First-principles data

Formula  Space group  System  Functional  Remark  Result
Au4CeSi2  Cmmm  -  LDA (VWN)  -  largest local spin magnetic moment μ_spin 0.685 μB
Fe2CoPd  P4/mmm  +1.5% shear strain between [100] and [001]  PBEsol  -  magnetic moment per atom 1.84 μB/atom
LaScAl2O6  P4/mmm  -  MACE-MPA-0 (machine-learned potential)  -  cell volume per atom 10.4 Å^3/atom
Sc4AlN5  R-3m  -  PBEsol  doubtful: the gap is so narrow that the bands may be crossed or inverted  calculated direct gap Eg,dir 1.199 eV